silver bismuth tin selenide (AgBi₂SnSe₄) (P2/m)
functional: r2SCAN+rVV10
optical absorption per unit volume of a small spherical particle in water between 400 and 700 nm: 9.2 μm²/μm³
optical absorption per unit volume of a small spherical particle in water between 700 and 1350 nm: 4.2 μm²/μm³

Ti-Mo-Au compound Ti₃Mo₂Au (P4/mmm)
functional: r2SCAN meta-GGA
absorptive part of the interband relative permittivity at 3 eV: 17
absorptive part of the interband relative permittivity at 5 eV: 12